DFT results

C13H17I2N5O2Pt [P-1] by HSE06+D3(BJ) → computed band gap 2.88 eV